cubic Sc2O3 (space group #206), Zr–Mg complex (Zr_Sc–Mg_Sc), charge 0, on the Sc site with 6 O at 2.12 Å and the Sc site with 6 O at 2.08 to 2.16 Å, atom: O with 1 Zr at 2.05 Å, 2 Sc at 2.10 to 2.17 Å and 1 Mg at 2.17 Å, 2.1 Å from the defect by HSE06 ΔSCF on r2SCAN geometries (remark: such values missed their lab check) -> change in oxygen 1s binding energy from its perfect-crystal value 0.16 eV
amorphous multicomponent oxide with In, Ga and Zn cations in a mole ratio of 3:1:2, O atom (neighbours Ga at 1.88 Å (which has 4 O), In at 2.08 Å (5 O), Zn at 2.16 Å (4 O), In at 2.28 Å (6 O); 2.06 Å from the defect) at an O vacancy (charge +2; the missing O was bonded to 1 In, 1 Ga and 1 Zn; nearest metals Zn at 1.8 Å, Ga at 2.0 Å, In at 2.6 Å, In at 3.3 Å and In at 3.4 Å) by r2SCAN ΔSCF (remark: not checked against measurements; a learned potential made the glass; the structure isn't a minimum in HSE06; without the cell's charged background, about 0.2 eV higher per unit of positive charge) -> O 1s BE shift vs. mean O BE of the defect-free film 0.54 eV
sinoite (Si2N2O), O–Al complex (O_N–Al_Si), charge 0, atom: O with 2 Si at 1.72 to 1.73 Å and 1 Al at 1.88 Å, part of the defect by HSE06 ΔSCF on r2SCAN geometries (remark: such values missed their lab check) -> change in oxygen 1s binding energy from its perfect-crystal value 1.77 eV
amorphous gallium-zinc oxide (5:1 Ga:Zn), O atom (neighbours Ga at 1.84 Å (which has 4 O), Ga at 1.87 Å (4 O), Ga at 1.88 Å (5 O); 1.93 Å from the defect) at an O vacancy (charge +2; the missing O was bonded to 3 Ga; nearest metals Ga at 2.0 Å, Ga at 2.1 Å, Ga at 2.7 Å, Ga at 2.9 Å and Ga at 3.3 Å) by HSE06 ΔSCF on r2SCAN geometries (remark: not checked against measurements; a learned potential made the glass; includes a lasting rearrangement of the glass; without the cell's charged background, about 0.2 eV higher per unit of positive charge) -> O 1s BE shift vs. mean O BE of the defect-free film 0.63 eV
amorphous In-Ga-Zn oxide (In:Ga:Zn = 3:1:1), O atom (neighbours Ga at 1.79 Å (which has 4 O), In at 2.06 Å (4 O), Zn at 2.08 Å (5 O); 3.28 Å from the defect) at an O vacancy holding one H (charge -1; as H on metal; the missing O was bonded to 3 In and 1 Ga; nearest metals Ga at 1.6 Å, In at 1.8 Å, In at 2.3 Å, In at 2.7 Å and In at 3.4 Å) by HSE06 ΔSCF on r2SCAN geometries (remark: not checked against measurements; a learned potential made the glass; metals trap two of the electrons, and in HSE06 such forms are almost never as stable as charge +1; without the cell's charged background, about 0.2 eV higher per unit of positive charge) -> O 1s BE shift vs. mean O BE of the defect-free film -0.14 eV
amorphous indium-zinc oxide (2:1 In:Zn), O atom (neighbours Zn at 1.99 Å (which has 4 O), In at 2.09 Å (4 O), In at 2.18 Å (5 O), In at 2.30 Å (5 O); 2.65 Å from the defect) at an O vacancy holding one H (charge +1; as H on metal; the missing O was bonded to 4 In; nearest metals In at 1.9 Å, In at 2.4 Å, In at 2.4 Å, In at 2.8 Å and Zn at 3.5 Å) by LAK ΔSCF on r2SCAN geometries (remark: not checked against measurements; a learned potential made the glass; without the cell's charged background, about 0.2 eV higher per unit of positive charge) -> O 1s BE shift vs. mean O BE of the defect-free film 0.19 eV
amorphous multicomponent oxide with In, Ga and Zn cations in a mole ratio of 1:3:6, O atom (neighbours Ga at 1.90 Å (which has 5 O), Zn at 1.91 Å (3 O), Zn at 2.08 Å (5 O), In at 2.63 Å (7 O); 2.97 Å from the defect) at interstitial H (charge -1; as H on metal; nearest metals Zn at 1.6 Å, Zn at 1.8 Å, Ga at 2.5 Å, Zn at 3.1 Å and In at 3.2 Å) by r2SCAN ΔSCF (remark: not checked against measurements; a learned potential made the glass; usually not the lowest form at this charge; without the cell's charged background, about 0.2 eV higher per unit of positive charge) -> O 1s BE shift vs. mean O BE of the defect-free film -0.77 eV
amorphous multicomponent oxide with In, Ga and Zn cations in a mole ratio of 3:2:1, O atom (neighbours Ga at 1.93 Å (which has 4 O), Ga at 1.99 Å (5 O), Zn at 2.06 Å (4 O), In at 2.29 Å (6 O); 2.32 Å from the defect) at an O vacancy with one H 6.8 Å away (charge +1; as H on metal; the missing O was bonded to 2 In, 1 Ga and 1 Zn; the metals nearest to the vacant site are Zn at 1.9 Å, In at 1.9 Å, Ga at 2.3 Å, In at 2.5 Å and In at 3.4 Å) by HSE06 ΔSCF on r2SCAN geometries (remark: not checked against measurements; a learned potential made the glass; includes a lasting rearrangement of the glass; without the cell's charged background, about 0.2 eV higher per unit of positive charge) -> O 1s BE shift vs. mean O BE of the defect-free film 0.83 eV
hydroxylated α-Al2O3(0001), with 15.3 bridging OH per nm², O atom (in C9H21O3Ti; bonded to C and Ti; accepting an H bond from O; one of 3 alike) of the adsorbed product of the step O-H* + Ti(OiPr)4 → O-Ti(OiPr)3* + iPrOH, coverage 0.73 per nm² by r2SCAN ΔSCF on r2SCAN+rVV10 geometries (remark: not checked against measurements; the product may have lower forms) -> O 1s core-level shift (CLS) vs. O bonded to C and Ti in gas-phase Ti(OiPr)4 -1.45 eV, initial-state part of the O 1s shift (relative to O bonded to C and Ti in gaseous Ti(OiPr)4) -0.67 eV
amorphous multicomponent oxide with In, Ga and Zn cations in a mole ratio of 1:4:1, O atom (of a hydroxyl; neighbours In at 2.08 Å (which has 5 O), Ga at 2.13 Å (5 O), In at 2.36 Å (6 O); H at 0.965 Å; 0.97 Å from the defect) at interstitial H (charge -1; as a hydroxyl; nearest metals Ga at 2.5 Å, Ga at 2.7 Å, In at 2.7 Å, In at 2.7 Å and Zn at 2.8 Å) by LAK ΔSCF on r2SCAN geometries (remark: a learned potential made the glass; metals trap two of the electrons, and in HSE06 such forms are almost never as stable as charge +1; includes a lasting rearrangement of the glass; without the cell's charged background, about 0.2 eV higher per unit of positive charge) -> O 1s BE shift vs. mean O BE of the defect-free film 1.37 eV
non-crystalline HfO2 carrying 6.7 fluorine atoms per nm² of surface, O atom (bonded to C, and to Hf of the surface; accepting an H bond from O) of intact adsorbed hexafluoroacetylacetone (enol), adsorbate coverage of 0.84 per nm² by HSE06 ΔSCF on r2SCAN+rVV10 geometries (remark: not checked against measurements; one small patch, and a learned potential made the glass; the surface is metastable, as it has a lower form; a bond of the surface opens) -> O 1s XPS binding-energy shift relative to O bonded to C in gaseous 1,1,1,5,5,5-hexafluoro-2,4-pentanedione -1.70 eV
non-crystalline HfO2 layer over a non-crystalline Al2O3 underlayer, O atom (bonded to 3 Al at 1.79 to 1.91 Å; 2.5 Å from the defect's centre; 2.8 Å into the amorphous Al2O3 from the interface) at an O vacancy (charge 0; 3.1 Å into the amorphous Al2O3 from the interface) in a stack by HSE06 ΔSCF (remark: atoms' shifts narrowly missed their lab check; one small model of the interface) -> O 1s XPS peak shift toward higher binding energy from the average position inside the amorphous Al2O3 before the defect is introduced -0.13 eV